{"compound": "ordered SnS0.25Se0.75", "space_group": "Pm", "method": "rev-vdW-DF2", "mean bond length between the Sn site and its 3 nearest neighbours [angstrom]": 2.777}
{"compound": "Sr2CaGa3Sn3H3", "space_group": "R3", "system": "with the lattice vectors of Sr2CaGa3Ge3H3", "method": "DFT-PBEsol", "mean bond length between the Sn site and its 3 nearest neighbours [angstrom]": 2.537}
{"compound": "BaAl2SnO6", "space_group": "R32", "method": "DFT-PBEsol", "remark": "doubtful", "mean bond length between the Sn site and its 3 nearest neighbours [angstrom]": 2.060}